Relaxed structures from a DFT study of these cases:
- HfCl4 adsorbed on a full inhibitor layer of benzoic acid (bound by PhCOOH + OH* → C7H5O2* + H2O; 3.4 per nm²) on amorphous SiO2 with 4.1 OH per nm²
- the reaction [C7H5O2]* + HfCl4 → Cl* + [C7H5O2]HfCl3 at a full inhibitor layer of benzoic acid (bound by PhCOOH + OH* → C7H5O2* + H2O; 3.4 per nm²) on amorphous SiO2 with 4.1 OH per nm²
- the reaction O-H* + HfCl4 → O-HfCl3* + HCl at a full inhibitor layer of benzoic acid (bound by PhCOOH + OH* → C7H5O2* + H2O; 3.4 per nm²) on amorphous SiO2 with 4.1 OH per nm²
- HfCl4 adsorbed on a full inhibitor layer of benzoic acid (bound by PhCOOH + OH* → C7H5O2* + H2O; 3.4 per nm²), less one molecule per cell, on amorphous SiO2 with 4.1 OH per nm²
- the reaction [C7H5O2]* + HfCl4 → Cl* + [C7H5O2]HfCl3 at a full inhibitor layer of benzoic acid (bound by PhCOOH + OH* → C7H5O2* + H2O; 3.4 per nm²), less one molecule per cell, on amorphous SiO2 with 4.1 OH per nm²
- the reaction O-H* + HfCl4 → O-HfCl3* + HCl at a full inhibitor layer of benzoic acid (bound by PhCOOH + OH* → C7H5O2* + H2O; 3.4 per nm²), less one molecule per cell, on amorphous SiO2 with 4.1 OH per nm²

They can include metastable forms and reference structures, such as a clean host or a free molecule. Learned potentials proposed many of the starting structures, and made any amorphous part.

A slab (C28Cl4H28HfO64Si29), relaxed in r2SCAN+rVV10 with the first 34 atoms held:
154
Lattice="12.0481 0 0 -0.1842 12.0409 0 0 0 27.5" pbc="T T F"
H 6.495 8.504 6
H 1.397 2.37 6.221
H 5.891 4.253 6.189
H 11.44 11.547 6.235
O 0.269 11.591 6.618
O 0.771 2.226 6.933
O 8.161 3.645 7.092
H 10.633 4.226 7.212
Si 6.606 3.958 7.436
Si 6.571 8.685 7.449
Si 0.771 0.764 7.654
O 7.192 10.182 7.743
H 2.94 4.14 7.884
Si 9.444 3.98 8.027
O 5.941 2.668 8.148
O 7.549 7.546 8.092
O 5.076 8.57 8.086
O 2.237 0.405 8.21
O 6.488 5.182 8.481
O 9.145 0.083 8.704
O 11.695 0.874 8.784
O 9.067 5.368 8.81
O 3.884 10.753 8.875
O 9.703 2.679 8.951
Si 7.654 6.183 8.968
Si 7.948 10.878 9
Si 3.326 0.06 9.347
Si 10.2 1.178 9.301
Si 4.285 9.267 9.312
O 8.806 9.659 9.647
O 2.968 8.441 9.835
O 6.863 11.426 10.101
O 5.329 9.28 10.562
O 2.308 11.819 10.685
Si 3.009 4.294 9.33
O 2.977 5.886 9.486
O 4.468 1.167 9.659
Si 5.361 2.517 9.67
O 4.386 3.755 9.983
O 1.805 3.555 10.129
O 7.303 6.456 10.516
Si 2.837 7.028 10.59
O 6.514 2.605 10.826
O 10.34 1.107 10.902
Si 9.184 9.473 11.217
O 1.401 6.816 11.318
O 11.724 3.302 11.531
O 10.656 10.026 11.508
O 4.131 7.036 11.582
Si 1.298 3.317 11.652
O 8.996 7.965 11.738
Si 7.087 11.499 11.704
O 9.019 3.19 11.761
Si 10.442 2.397 11.887
Si 4.966 8.399 11.922
Si 7.595 2.439 12.026
Si 7.655 7.069 11.957
Si 2.009 0.291 12.136
O 7.956 0.86 12.084
O 8.149 10.351 12.102
O 1.936 1.921 12.216
O 0.327 11.802 12.373
O 6.406 7.959 12.522
O 1.723 4.581 12.596
O 5.828 11.325 12.695
Si 1.2 6.112 12.78
Si 11.414 10.601 12.812
O 3.981 9.261 12.867
O 7.989 5.921 13.032
O 2.767 11.639 13.26
O 10.71 1.86 13.376
O 11.733 6.097 13.395
O 0.206 9.339 13.36
O 7.13 2.774 13.547
O 1.951 7.202 13.739
O 10.353 11.265 13.883
Si 3.375 10.297 13.96
H 7.794 10.032 14.057
Si 10.301 0.739 14.441
Si 1.16 8.489 14.368
Si 5.968 11.259 14.352
Si 8.419 5.929 14.587
O 5.565 5.328 14.78
O 9.682 6.937 14.817
O 7.191 10.3 14.759
O 6.26 0.726 14.902
O 8.825 1.108 14.946
Si 7.39 1.86 14.871
Si 11.244 6.577 14.88
O 2.26 9.547 14.873
O 4.57 10.722 14.938
O 8.89 4.436 15.021
O 0.104 7.819 15.414
H 1.758 1.326 15.486
C 5.934 6.262 15.452
O 7.252 6.609 15.52
O 11.452 0.97 15.609
H 9.649 4.418 15.621
O 1.342 4.58 15.558
H 3.364 5.876 15.874
O 11.351 5.393 16.033
O 7.073 2.771 16.216
H 4.099 1.246 16.276
C 5.07 7.106 16.295
C 0.518 4.848 16.399
C 3.73 6.732 16.428
C 1.989 0.929 16.466
C 11.621 0.485 16.83
C 3.297 0.899 16.917
H 6.603 8.5 16.889
C 5.569 8.203 17.002
C 0.955 0.461 17.292
H 5.258 4.07 17.31
C 2.902 7.443 17.282
C 7.694 2.878 17.377
H 1.866 7.153 17.406
O 10.65 0.095 17.482
H 2.474 3.541 17.589
O 8.669 2.168 17.656
Cl 7.364 11.362 17.733
C 0.685 4.694 17.847
C 4.729 8.915 17.847
C 3.401 8.532 17.992
C 5.877 4.404 18.134
C 3.583 0.415 18.192
C 7.169 3.891 18.285
C 1.809 4.001 18.308
H 11.001 5.852 18.393
H 5.121 9.768 18.387
H 4.61 0.395 18.541
C 1.06 12.009 18.571
H 2.746 9.088 18.653
C 11.865 5.308 18.754
H 4.399 5.725 18.945
C 5.402 5.329 19.049
C 2.372 11.996 19.015
Hf 9.177 0.5 19.069
H 0.256 11.65 19.2
C 7.985 4.319 19.34
H 8.977 3.899 19.453
C 2.054 3.915 19.667
Cl 10.882 2.026 19.844
H 2.917 3.368 20.026
H 2.599 11.627 20.008
C 0.085 5.241 20.111
C 6.22 5.769 20.085
C 7.511 5.27 20.226
Cl 9.785 10.648 20.235
Cl 7.544 1.247 20.605
C 1.197 4.542 20.568
H 11.469 5.726 20.816
H 5.848 6.508 20.784
H 8.142 5.611 21.037
H 1.393 4.478 21.631

A slab (C28H28O64Si29), relaxed in r2SCAN+rVV10 with the first 34 atoms held:
149
Lattice="12.0481 0 0 -0.1842 12.0409 0 0 0 30" pbc="T T F"
H 6.495 8.504 6
H 1.397 2.37 6.221
H 5.891 4.253 6.189
H 11.44 11.547 6.235
O 0.269 11.591 6.618
O 0.771 2.226 6.933
O 8.161 3.645 7.092
H 10.633 4.226 7.212
Si 6.606 3.958 7.436
Si 6.571 8.685 7.449
Si 0.771 0.764 7.654
O 7.192 10.182 7.744
H 2.94 4.14 7.884
Si 9.444 3.98 8.027
O 5.941 2.668 8.148
O 7.549 7.546 8.092
O 5.076 8.57 8.086
O 2.237 0.405 8.21
O 6.488 5.182 8.481
O 9.145 0.083 8.704
O 11.695 0.874 8.784
O 9.067 5.368 8.81
O 3.884 10.753 8.875
O 9.703 2.679 8.951
Si 7.654 6.183 8.968
Si 7.948 10.878 9.001
Si 3.326 0.06 9.346
Si 10.2 1.178 9.301
Si 4.285 9.267 9.312
O 8.806 9.659 9.647
O 2.968 8.441 9.835
O 6.863 11.426 10.101
O 5.329 9.28 10.562
O 2.308 11.819 10.685
Si 3.012 4.3 9.329
O 2.996 5.893 9.476
O 4.467 1.165 9.659
Si 5.357 2.517 9.662
O 4.384 3.753 9.984
O 1.807 3.573 10.136
O 7.309 6.464 10.515
Si 2.844 7.026 10.589
O 6.527 2.608 10.792
O 10.354 1.114 10.901
Si 9.196 9.486 11.217
O 1.413 6.783 11.319
O 11.739 3.307 11.547
O 10.669 10.04 11.507
O 4.135 7.04 11.585
O 9.028 3.197 11.736
Si 1.312 3.321 11.66
O 9.013 7.974 11.731
Si 7.103 11.5 11.705
Si 10.45 2.403 11.891
Si 4.977 8.399 11.925
Si 7.607 2.443 11.985
Si 7.673 7.082 11.952
Si 2.018 0.291 12.14
O 7.969 0.867 12.06
O 8.164 10.36 12.107
O 1.952 1.922 12.216
O 0.34 11.807 12.402
O 6.418 7.957 12.522
O 1.755 4.568 12.623
O 5.86 11.332 12.722
Si 1.231 6.105 12.798
Si 11.406 10.614 12.825
O 4.008 9.264 12.882
O 8.023 5.933 13.016
O 2.79 11.638 13.249
O 10.699 1.867 13.38
O 11.775 6.058 13.434
O 0.184 9.347 13.389
O 7.096 2.78 13.487
O 1.969 7.237 13.718
O 10.334 11.282 13.878
Si 3.389 10.303 13.964
Si 1.161 8.5 14.373
H 7.964 10.256 14.355
Si 5.971 11.292 14.375
Si 10.307 0.756 14.466
Si 8.539 5.796 14.531
O 9.097 4.293 14.706
Si 7.392 1.905 14.824
O 5.554 5.261 14.752
O 6.265 0.764 14.915
O 8.803 1.111 14.933
Si 11.306 6.528 14.928
O 9.734 6.853 14.867
O 2.268 9.556 14.875
O 7.163 10.335 14.884
O 4.578 10.734 14.952
H 1.491 1.963 15.129
O 0.142 7.8 15.435
H 3.879 2.463 15.494
C 6.033 6.092 15.483
H 9.456 4.007 15.563
O 1.531 4.907 15.596
O 7.379 6.272 15.597
O 11.383 1.007 15.669
H 3.43 6.016 15.849
C 2.038 1.448 15.91
C 3.379 1.733 16.122
O 11.452 5.364 16.109
O 7.066 2.829 16.16
C 0.622 4.845 16.397
C 5.266 6.987 16.373
C 12.035 0.11 16.459
C 3.888 6.783 16.459
C 1.394 0.491 16.698
O 11.314 11.163 16.891
C 4.069 1.093 17.145
C 5.881 7.979 17.138
H 6.947 8.139 17.053
O 9.059 3.111 17.152
C 7.847 3.221 17.174
H 5.257 4.074 17.244
H 5.114 1.319 17.313
C 3.13 7.55 17.329
H 2.06 7.39 17.403
H 2.84 3.991 17.517
C 0.728 4.237 17.735
C 1.913 11.872 17.707
C 3.426 0.147 17.938
C 5.114 8.753 17.996
C 3.744 8.534 18.1
C 1.991 3.829 18.168
C 5.789 4.261 18.168
H 10.687 4.36 18.212
C 7.115 3.845 18.293
H 1.396 11.121 18.291
C 11.663 4.051 18.555
H 5.588 9.529 18.586
H 3.79 11.688 18.728
H 3.149 9.137 18.776
H 4.173 5.319 19.097
C 5.185 4.952 19.21
C 2.14 3.22 19.402
H 8.846 3.767 19.547
C 7.818 4.096 19.474
H 3.12 2.896 19.728
C 11.817 3.433 19.788
C 1.026 3.016 20.21
H 10.954 3.271 20.424
C 5.884 5.191 20.386
C 7.199 4.753 20.523
H 1.138 2.528 21.172
H 5.405 5.728 21.196
H 7.741 4.94 21.441

A slab (C28H28O64Si29), relaxed in r2SCAN+rVV10 with the first 34 atoms held:
149
Lattice="12.0481 0 0 -0.1842 12.0409 0 0 0 30" pbc="T T F"
H 6.495 8.504 6
H 1.397 2.37 6.221
H 5.891 4.253 6.189
H 11.44 11.547 6.235
O 0.269 11.591 6.618
O 0.771 2.226 6.933
O 8.161 3.645 7.092
H 10.633 4.226 7.212
Si 6.606 3.958 7.436
Si 6.571 8.685 7.449
Si 0.771 0.764 7.654
O 7.192 10.182 7.744
H 2.94 4.14 7.884
Si 9.444 3.98 8.027
O 5.941 2.668 8.148
O 7.549 7.546 8.092
O 5.076 8.57 8.086
O 2.237 0.405 8.21
O 6.488 5.182 8.481
O 9.145 0.083 8.704
O 11.695 0.874 8.784
O 9.067 5.368 8.81
O 3.884 10.753 8.875
O 9.703 2.679 8.951
Si 7.654 6.183 8.968
Si 7.948 10.878 9.001
Si 3.326 0.06 9.346
Si 10.2 1.178 9.301
Si 4.285 9.267 9.312
O 8.806 9.659 9.647
O 2.968 8.441 9.835
O 6.863 11.426 10.101
O 5.329 9.28 10.562
O 2.308 11.819 10.685
Si 3.011 4.298 9.33
O 2.994 5.892 9.479
O 4.468 1.165 9.659
Si 5.357 2.517 9.662
O 4.385 3.753 9.985
O 1.807 3.572 10.137
O 7.306 6.467 10.514
Si 2.844 7.026 10.59
O 6.528 2.606 10.792
O 10.353 1.114 10.902
Si 9.195 9.485 11.218
O 1.414 6.788 11.322
O 11.738 3.306 11.548
O 10.665 10.044 11.509
O 4.137 7.038 11.584
O 9.028 3.195 11.742
Si 1.311 3.321 11.661
O 9.014 7.974 11.732
Si 7.101 11.501 11.704
Si 10.45 2.401 11.895
Si 4.978 8.397 11.924
Si 7.605 2.443 11.988
Si 7.673 7.082 11.951
Si 2.019 0.291 12.14
O 7.968 0.866 12.063
O 8.159 10.356 12.108
O 1.953 1.922 12.217
O 0.341 11.806 12.403
O 6.419 7.958 12.524
O 1.752 4.569 12.623
O 5.856 11.333 12.72
Si 1.229 6.106 12.798
Si 11.405 10.616 12.827
O 4.008 9.259 12.883
O 8.022 5.929 13.01
O 2.794 11.636 13.246
O 10.703 1.865 13.383
O 11.771 6.061 13.432
O 0.18 9.347 13.388
O 7.086 2.78 13.487
O 1.966 7.235 13.723
O 10.335 11.285 13.881
Si 3.389 10.3 13.963
H 7.921 10.196 14.277
Si 1.156 8.501 14.373
Si 5.971 11.294 14.372
Si 10.3 0.757 14.469
Si 8.534 5.793 14.527
O 9.096 4.291 14.703
O 5.538 5.285 14.714
Si 7.383 1.909 14.827
O 6.259 0.765 14.919
O 8.798 1.125 14.933
Si 11.298 6.531 14.924
O 9.726 6.855 14.86
O 2.264 9.558 14.873
O 7.182 10.357 14.873
O 4.58 10.729 14.95
H 1.494 1.918 15.12
O 0.135 7.801 15.434
H 3.894 2.378 15.472
C 6.021 6.1 15.459
H 9.442 4.005 15.565
O 1.513 4.876 15.603
O 7.368 6.263 15.588
O 11.37 1.008 15.678
H 3.418 6.025 15.828
C 2.033 1.409 15.91
C 3.379 1.675 16.118
O 11.439 5.369 16.105
O 7.047 2.834 16.159
C 0.601 4.838 16.401
C 3.878 6.79 16.44
C 5.256 6.994 16.352
C 12.009 0.11 16.478
C 1.373 0.479 16.718
O 11.279 11.172 16.916
H 6.937 8.152 17.025
C 5.872 7.985 17.117
C 4.057 1.042 17.153
O 9.03 3.152 17.162
C 7.818 3.257 17.169
H 5.189 3.997 17.237
H 5.108 1.25 17.31
C 3.123 7.555 17.315
H 2.052 7.398 17.39
H 2.784 3.886 17.507
C 0.692 4.242 17.745
C 1.879 11.874 17.744
C 3.397 0.13 17.971
C 5.108 8.756 17.98
C 5.726 4.253 18.143
C 3.739 8.536 18.087
C 1.938 3.78 18.172
H 10.668 4.482 18.239
C 7.072 3.907 18.265
H 1.348 11.148 18.348
C 11.629 4.128 18.58
H 5.583 9.533 18.567
H 3.144 9.137 18.765
H 3.749 11.681 18.775
H 4.074 5.274 19.049
C 5.104 4.963 19.16
C 2.07 3.187 19.415
C 7.779 4.252 19.42
H 8.822 3.973 19.493
H 3.038 2.822 19.738
C 11.766 3.528 19.823
C 0.957 3.053 20.239
C 5.811 5.303 20.307
C 7.148 4.939 20.442
H 10.904 3.421 20.471
H 5.32 5.863 21.094
H 1.056 2.578 21.208
H 7.697 5.204 21.337

A slab (C28H28O64Si29), relaxed in r2SCAN+rVV10 with the first 34 atoms held:
149
Lattice="12.0481 0 0 -0.1842 12.0409 0 0 0 30" pbc="T T F"
H 6.495 8.504 6
H 1.397 2.37 6.221
H 5.891 4.253 6.189
H 11.44 11.547 6.235
O 0.269 11.591 6.618
O 0.771 2.226 6.933
O 8.161 3.645 7.092
H 10.633 4.226 7.212
Si 6.606 3.958 7.436
Si 6.571 8.685 7.449
Si 0.771 0.764 7.654
O 7.192 10.182 7.744
H 2.94 4.14 7.884
Si 9.444 3.98 8.027
O 5.941 2.668 8.148
O 7.549 7.546 8.092
O 5.076 8.57 8.086
O 2.237 0.405 8.21
O 6.488 5.182 8.481
O 9.145 0.083 8.704
O 11.695 0.874 8.784
O 9.067 5.368 8.81
O 3.884 10.753 8.875
O 9.703 2.679 8.951
Si 7.654 6.183 8.968
Si 7.948 10.878 9.001
Si 3.326 0.06 9.346
Si 10.2 1.178 9.301
Si 4.285 9.267 9.312
O 8.806 9.659 9.647
O 2.968 8.441 9.835
O 6.863 11.426 10.101
O 5.329 9.28 10.562
O 2.308 11.819 10.685
Si 3.011 4.298 9.33
O 2.992 5.892 9.481
O 4.467 1.166 9.659
Si 5.357 2.517 9.663
O 4.385 3.753 9.985
O 1.808 3.572 10.139
O 7.303 6.468 10.513
Si 2.844 7.027 10.592
O 6.528 2.606 10.793
O 10.354 1.113 10.901
Si 9.195 9.483 11.217
O 1.414 6.791 11.327
O 11.738 3.305 11.549
O 10.667 10.04 11.507
O 4.137 7.039 11.585
O 9.029 3.194 11.741
Si 1.311 3.321 11.663
O 9.013 7.972 11.732
Si 7.102 11.5 11.705
Si 10.451 2.4 11.895
Si 7.671 7.081 11.95
Si 4.978 8.398 11.925
Si 7.607 2.441 11.989
Si 2.019 0.291 12.14
O 7.97 0.865 12.063
O 8.16 10.355 12.108
O 1.954 1.922 12.218
O 0.34 11.807 12.399
O 6.419 7.96 12.524
O 1.751 4.569 12.626
O 5.857 11.334 12.72
Si 1.228 6.105 12.802
Si 11.408 10.613 12.824
O 4.008 9.26 12.884
O 8.016 5.926 13.006
O 2.792 11.635 13.247
O 10.705 1.861 13.382
O 11.771 6.061 13.436
O 0.19 9.346 13.38
O 7.092 2.777 13.489
O 1.966 7.228 13.733
O 10.337 11.28 13.878
Si 3.389 10.301 13.964
H 7.917 10.187 14.275
Si 1.158 8.5 14.374
Si 5.972 11.294 14.373
Si 10.305 0.751 14.467
Si 8.532 5.791 14.522
O 9.108 4.295 14.696
O 5.543 5.257 14.711
Si 7.391 1.906 14.829
O 9.716 6.866 14.847
O 6.265 0.763 14.923
O 8.806 1.121 14.937
Si 11.288 6.541 14.922
O 2.267 9.556 14.876
O 7.181 10.353 14.872
O 4.58 10.733 14.95
H 1.503 1.914 15.119
O 0.128 7.809 15.432
H 3.899 2.385 15.482
C 6.018 6.075 15.458
H 9.434 4.004 15.566
O 1.482 4.825 15.645
O 7.364 6.25 15.586
O 11.379 0.999 15.674
H 3.416 5.97 15.838
C 2.041 1.406 15.91
C 3.384 1.678 16.124
O 11.417 5.393 16.115
O 7.062 2.831 16.161
C 0.564 4.843 16.437
C 3.869 6.742 16.444
C 5.245 6.961 16.352
C 12.021 0.096 16.465
C 1.382 0.471 16.712
O 11.295 11.151 16.893
H 6.915 8.139 17.016
C 5.853 7.962 17.111
C 4.061 1.047 17.162
O 9.042 3.191 17.161
C 7.828 3.265 17.171
H 5.187 3.971 17.235
H 5.11 1.26 17.325
C 3.108 7.505 17.315
H 2.039 7.338 17.393
H 2.674 3.743 17.56
C 1.887 11.866 17.74
C 0.627 4.305 17.808
C 3.402 0.129 17.974
C 5.082 8.729 17.972
C 5.717 4.219 18.147
C 3.715 8.496 18.081
C 1.835 3.756 18.242
C 7.067 3.887 18.272
H 10.648 4.776 18.325
H 1.357 11.135 18.338
H 5.55 9.514 18.555
C 11.578 4.349 18.67
H 3.115 9.096 18.757
H 3.753 11.679 18.778
H 4.048 5.207 19.058
C 5.081 4.907 19.172
C 7.763 4.22 19.437
C 1.939 3.226 19.517
H 8.807 3.947 19.511
H 2.876 2.789 19.843
C 11.691 3.824 19.948
C 5.778 5.238 20.327
C 0.84 3.256 20.37
C 7.117 4.884 20.466
H 10.844 3.854 20.623
H 5.277 5.783 21.118
H 0.917 2.837 21.366
H 7.657 5.141 21.369

A slab (C28Cl4H28HfO64Si29), relaxed in r2SCAN+rVV10 with the first 34 atoms held:
154
Lattice="12.0481 0 0 -0.1842 12.0409 0 0 0 27.5" pbc="T T F"
H 6.495 8.504 6
H 1.397 2.37 6.221
H 5.891 4.253 6.189
H 11.44 11.547 6.235
O 0.269 11.591 6.618
O 0.771 2.226 6.933
O 8.161 3.645 7.092
H 10.633 4.226 7.212
Si 6.606 3.958 7.436
Si 6.571 8.685 7.449
Si 0.771 0.764 7.654
O 7.192 10.182 7.743
H 2.94 4.14 7.884
Si 9.444 3.98 8.027
O 5.941 2.668 8.148
O 7.549 7.546 8.092
O 5.076 8.57 8.086
O 2.237 0.405 8.21
O 6.488 5.182 8.481
O 9.145 0.083 8.704
O 11.695 0.874 8.784
O 9.067 5.368 8.81
O 3.884 10.753 8.875
O 9.703 2.679 8.951
Si 7.654 6.183 8.968
Si 7.948 10.878 9
Si 3.326 0.06 9.347
Si 10.2 1.178 9.301
Si 4.285 9.267 9.312
O 8.806 9.659 9.647
O 2.968 8.441 9.835
O 6.863 11.426 10.101
O 5.329 9.28 10.562
O 2.308 11.819 10.685
Si 3.008 4.291 9.323
O 2.994 5.883 9.481
O 4.469 1.163 9.662
Si 5.35 2.519 9.651
O 4.377 3.749 9.987
O 1.801 3.524 10.089
O 7.334 6.424 10.532
Si 2.845 7.025 10.584
O 6.552 2.63 10.735
O 10.359 1.12 10.907
Si 9.199 9.474 11.204
O 1.399 6.789 11.29
O 11.753 3.316 11.544
O 10.687 9.995 11.48
Si 1.328 3.306 11.626
O 4.132 7.046 11.585
O 9.049 3.207 11.72
O 9.03 7.964 11.7
Si 7.103 11.516 11.722
Si 10.466 2.416 11.892
Si 7.606 2.488 11.943
Si 5.005 8.383 11.929
Si 7.714 7.048 11.968
Si 1.988 0.28 12.126
O 7.946 0.906 12.051
O 8.172 10.366 12.095
O 1.939 1.907 12.205
O 0.308 11.795 12.368
O 1.82 4.568 12.531
O 6.454 7.936 12.504
Si 1.256 6.08 12.759
Si 11.374 10.611 12.802
O 5.912 11.35 12.809
O 4.08 9.263 12.922
O 8.173 5.946 13.041
O 2.725 11.592 13.234
O 10.738 1.885 13.396
O 7.028 2.922 13.393
O 11.822 5.963 13.437
O 0.111 9.38 13.493
O 1.956 7.251 13.661
O 10.232 11.323 13.743
H 8.353 9.744 14.024
Si 3.371 10.286 13.956
O 5.588 5.701 14.339
Si 10.154 0.76 14.365
Si 1.131 8.465 14.376
O 9.157 4.023 14.521
Si 8.629 5.55 14.529
Si 5.858 11.536 14.458
O 6.033 1.068 14.819
O 8.662 1.185 14.788
Si 7.294 2.075 14.755
Cl 8.848 8.829 14.798
O 2.275 9.494 14.862
Si 11.457 6.307 14.995
O 4.475 10.88 14.953
O 9.869 6.419 15.121
O 7.076 10.869 15.241
O 1.857 4.764 15.291
H 9.471 3.715 15.403
C 6.085 5.906 15.417
O 0.173 7.683 15.446
H 3.53 6.468 15.5
O 7.435 5.828 15.63
O 11.152 0.74 15.719
H 1.531 0.384 16.044
C 1.011 4.527 16.124
O 11.835 5.102 16.066
O 7.134 2.917 16.17
C 3.964 6.518 16.488
C 5.329 6.259 16.635
O 9.75 11.165 16.619
C 10.836 11.762 16.552
H 3.252 3.295 16.788
C 1.241 11.732 16.87
O 9.222 3.186 16.965
Hf 7.79 10.302 17.001
H 3.35 11.457 17.146
C 8.017 3.16 17.155
C 1.191 3.623 17.272
C -0.035 11.341 17.29
C 2.451 3.057 17.48
H 2.135 7.026 17.486
C 2.357 11.202 17.494
C 3.194 6.817 17.6
Cl 5.638 9.64 17.692
H 5.449 2.769 17.942
C 5.923 6.331 17.895
H 11.21 3.754 17.95
H 6.987 6.179 17.998
C 0.138 3.331 18.139
Cl 8.85 8.449 18.1
C 11.861 10.444 18.356
Cl 7.913 0.119 18.466
C 7.419 3.415 18.472
C 2.645 2.202 18.552
C 2.207 10.312 18.551
H 3.607 1.727 18.702
C 6.078 3.148 18.737
H 10.869 10.139 18.662
C 3.782 6.851 18.862
C 5.144 6.619 19.006
C 0.935 9.946 18.991
H 3.089 9.893 19.018
C 0.342 2.474 19.211
H 9.282 4.135 19.25
C 1.595 1.913 19.42
C 8.246 3.919 19.479
H 3.177 7.077 19.733
H 0.822 9.255 19.817
H 11.566 2.232 19.872
C 5.572 3.368 20.009
H 5.609 6.678 19.982
H 1.753 1.226 20.243
H 4.528 3.173 20.217
C 7.734 4.149 20.743
C 6.398 3.865 21.01
H 8.372 4.55 21.521
H 5.995 4.042 22.001

A slab (C28Cl3H27HfO64Si29), relaxed in r2SCAN+rVV10 with the first 34 atoms held:
152
Lattice="12.0481 0 0 -0.1842 12.0409 0 0 0 27.5" pbc="T T F"
H 6.495 8.504 6
H 1.397 2.37 6.221
H 5.891 4.253 6.189
H 11.44 11.547 6.235
O 0.269 11.591 6.618
O 0.771 2.226 6.933
O 8.161 3.645 7.092
H 10.633 4.226 7.212
Si 6.606 3.958 7.436
Si 6.571 8.685 7.449
Si 0.771 0.764 7.654
O 7.192 10.182 7.743
H 2.94 4.14 7.884
Si 9.444 3.98 8.027
O 5.941 2.668 8.148
O 7.549 7.546 8.092
O 5.076 8.57 8.086
O 2.237 0.405 8.21
O 6.488 5.182 8.481
O 9.145 0.083 8.704
O 11.695 0.874 8.784
O 9.067 5.368 8.81
O 3.884 10.753 8.875
O 9.703 2.679 8.951
Si 7.654 6.183 8.968
Si 7.948 10.878 9
Si 3.326 0.06 9.347
Si 10.2 1.178 9.301
Si 4.285 9.267 9.312
O 8.806 9.659 9.647
O 2.968 8.441 9.835
O 6.863 11.426 10.101
O 5.329 9.28 10.562
O 2.308 11.819 10.685
Si 3.005 4.298 9.327
O 2.994 5.89 9.479
O 4.468 1.164 9.663
Si 5.351 2.519 9.656
O 4.374 3.748 9.986
O 1.795 3.56 10.118
O 7.312 6.465 10.515
Si 2.847 7.026 10.589
O 6.534 2.625 10.768
O 10.347 1.114 10.909
Si 9.226 9.471 11.197
O 1.41 6.794 11.307
O 10.725 9.996 11.426
Si 1.314 3.321 11.648
O 11.739 3.301 11.558
O 4.142 7.039 11.581
O 9.038 7.965 11.717
Si 7.133 11.478 11.72
O 9.03 3.188 11.755
Si 10.453 2.401 11.904
Si 4.993 8.391 11.923
Si 7.591 2.461 11.974
Si 7.691 7.085 11.95
Si 2.016 0.297 12.134
O 7.929 0.882 12.077
O 8.232 10.376 12.08
O 1.957 1.926 12.21
O 0.333 11.817 12.378
O 6.444 7.976 12.511
O 1.755 4.579 12.586
Si 1.222 6.109 12.783
Si 11.4 10.61 12.753
O 5.959 11.244 12.816
O 4.023 9.262 12.879
O 8.063 5.937 13.001
O 2.775 11.635 13.252
O 10.726 1.859 13.405
O 11.759 6.079 13.406
O 0.164 9.38 13.403
O 7.04 2.844 13.455
O 1.955 7.256 13.691
O 10.258 11.273 13.728
Si 3.388 10.293 13.948
Si 10.186 0.703 14.361
O 5.514 5.707 14.358
Si 1.142 8.502 14.356
Si 8.569 5.697 14.504
Si 5.967 11.341 14.462
O 9.207 4.219 14.576
Si 7.313 1.968 14.792
O 6.151 0.861 14.892
O 8.716 1.138 14.857
Si 11.309 6.504 14.921
O 9.726 6.776 14.916
O 2.271 9.537 14.861
O 4.552 10.752 14.954
O 7.185 10.588 15.212
O 1.597 4.93 15.329
C 6.021 5.965 15.419
O 0.122 7.802 15.421
H 9.422 3.88 15.473
H 3.453 6.472 15.508
O 7.376 5.936 15.617
O 11.208 0.671 15.704
H 1.575 0.395 16.098
C 0.729 4.72 16.148
O 11.563 5.308 16.054
O 7.083 2.869 16.156
C 3.896 6.567 16.49
O 9.825 11.049 16.536
C 10.899 11.677 16.51
C 5.267 6.342 16.634
H 2.915 3.382 16.744
C 1.287 11.724 16.906
O 9.111 3.3 17.013
Hf 7.834 10.407 17.047
C 7.906 3.201 17.162
H 3.396 11.524 17.246
C 0.897 3.824 17.305
C 0.016 11.272 17.272
C 2.13 3.186 17.465
H 2.065 7.077 17.483
C 3.128 6.891 17.596
C 2.403 11.225 17.556
Cl 8.816 8.362 17.685
H 5.295 2.794 17.836
C 5.866 6.46 17.887
H 6.931 6.314 17.989
Cl 5.71 9.946 17.959
H 10.963 4.084 18.067
C 11.914 3.596 18.214
C -0.137 10.339 18.307
C 7.239 3.461 18.447
Cl 8.218 0.263 18.47
C 2.314 2.313 18.523
H 3.255 1.789 18.636
H 10.923 9.983 18.565
C 2.251 10.307 18.589
C 5.886 3.19 18.652
C 3.724 6.982 18.851
C 5.091 6.773 18.994
C 0.982 9.875 18.972
H 3.132 9.914 19.08
C 0.056 2.714 19.269
H 9.059 4.193 19.306
C 1.279 2.071 19.423
C 8.013 3.982 19.486
H 3.122 7.226 19.72
H 0.871 9.157 19.776
C 5.319 3.436 19.893
H 11.293 2.514 19.959
H 5.559 6.865 19.966
H 4.266 3.245 20.053
H 1.424 1.366 20.233
C 7.441 4.229 20.722
C 6.093 3.95 20.926
H 8.041 4.639 21.525
H 5.641 4.144 21.891
